Calculated properties

At the ωB97M-V//ωB97X-D3(BJ) level, the reaction Si(CH$_3$)$_3$(N(CH$_3$)$_2$) + PH$_3$ → CH$_3$N(CH$_3$)Si(CH$_3$)$_2$PH$_2$ + CH$_4$ in the gas phase shows an enthalpy change of the reaction at 298 K of -21.8 kJ mol⁻¹, a ΔG$_r$ at 1 bar and 100 °C of -16.5 kJ mol⁻¹, a ΔG$_r$ at 1 bar and 200 °C of -15.1 kJ mol⁻¹, a ΔG$_r$ at 1 bar and 300 °C of -13.7 kJ mol⁻¹ and a ΔG$_r$ at 1 bar and 400 °C of -12.2 kJ mol⁻¹.
According to CCSD(T)//ωB97X-D3(BJ), the gas-phase proton-transfer reaction SiH$_2$Cl$_2$ + CH$_3$SH → SiH$_2$ClSCH$_3$ + HCl has an enthalpy change of the reaction at 298 K of 30.5 kJ mol⁻¹.
At the PBE0-D3(BJ)//ωB97X-D3(BJ) level, the gas-phase protolysis TaH3Cp2 + PH3 → TaH3(PH2)Cp + CpH (remark: the same calculation in ωB97M-V missed its lab check on transition metals' reaction enthalpies) shows an enthalpy change of the reaction at 298 K of 206.0 kJ mol⁻¹.
According to PBE0-D3(BJ)//ωB97X-D3(BJ), the gas-phase abstraction Ru(cymene)(chd) + CH$_3$ → Ru(cyclo[C(C(CH$_3$)$_2$)CHCHC(CH$_3$)CHCH])(chd) + CH$_4$ (chd: 1,3-cyclohexadiene, cymene: p-cymene) (remark: the same calculation in ωB97M-V missed its lab check on transition metals' reaction enthalpies) has an enthalpy change of the reaction at 298 K of -77.8 kJ mol⁻¹.
At the r²SCAN-D4//ωB97X-D3(BJ) level, the ligand redistribution MoH$_2$Cl$_2$(g) + SiH$_4$(g) → MoH$_3$Cl(g) + SiH$_3$Cl(g) (remark: not checked against measurements) shows an enthalpy change of the reaction at 298 K of 68.4 kJ mol⁻¹.
According to ωB97M-V//ωB97X-D3(BJ), the gas-phase oxidative addition NbHCp2 + H2 → NbH3Cp2 (remark: this method missed its lab check on transition metals' reaction enthalpies) has an enthalpy change of the reaction at 298 K of -83.1 kJ mol⁻¹, a ΔG$_r$ at 1 bar and 100 °C of -29.3 kJ mol⁻¹, a ΔG$_r$ at 1 bar and 200 °C of -14.7 kJ mol⁻¹, a ΔG$_r$ at 1 bar and 300 °C of 0.2 kJ mol⁻¹ and a ΔG$_r$ at 1 bar and 400 °C of 15.1 kJ mol⁻¹.
According to CCSD(T)//ωB97X-D3(BJ), the gas-phase ligand exchange CoCl2 + SiH3N(CH3)2 → Co(N(CH3)2)Cl + SiH3Cl (remark: not checked against measurements) has an enthalpy change of the reaction at 298 K of 40.6 kJ mol⁻¹.
According to PBE0-D3(BJ)//ωB97X-D3(BJ), the gas-phase ligand exchange PtF6 + SiH(CH3)3 → PtHF5 + SiF(CH3)3 (remark: not checked against measurements; a species has a lower, rearranged form; strong spin-orbit coupling is left out) has an enthalpy change of the reaction at 298 K of -247.8 kJ mol⁻¹.
At the r²SCAN-D4//ωB97X-D3(BJ) level, the gas-phase proton-transfer reaction RhH(CO)$_4$ + CH$_3$CH$_2$OH → Rh(CH$_3$CH$_2$O)(CO)$_4$ + H$_2$ (remark: the same calculation in ωB97M-V missed its lab check on transition metals' reaction enthalpies) shows an enthalpy change of the reaction at 298 K of 89.9 kJ mol⁻¹.
At the CCSD(T)//ωB97X-D3(BJ) level, the gas-phase proton-transfer reaction CrO$_2$Cl$_2$ + N$_2$H$_4$ → CrO$_2$(NH$_2$NH)Cl + HCl (remark: the same calculation in ωB97M-V missed its lab check on transition metals' reaction enthalpies) shows an enthalpy change of the reaction at 298 K of -26.1 kJ mol⁻¹.
According to PBE0-D3(BJ)//ωB97X-D3(BJ), the gas-phase proton-transfer reaction Mo(CH$_3$O)F$_5$ + CH$_3$OH → Mo(CH$_3$O)$_2$F$_4$ + HF (remark: the same calculation in ωB97M-V missed its lab check on transition metals' reaction enthalpies) has an enthalpy change of the reaction at 298 K of -26.5 kJ mol⁻¹.
According to PBE0-D3(BJ)//ωB97X-D3(BJ), the gas-phase ligand exchange Hf(N(CH3)2)3Cp + Zn(C2H5)2 → Hf(N(CH3)2)2(C2H5)Cp + Zn(N(CH3)2)(C2H5) (remark: not checked against measurements) has an enthalpy change of the reaction at 298 K of 65.1 kJ mol⁻¹.